We ran RPA@r²SCAN on rutile titanium(IV) oxide and found that its ΔE (vs. Pbcn phase) is 12.51 meV/atom. When carbon diselenide (No. 64) is calculated with r²SCANh (remark: doubtful: it includes the strain energy of another functional's geometry), the ΔE (vs. Pbcn phase) is -7.27 meV/atom.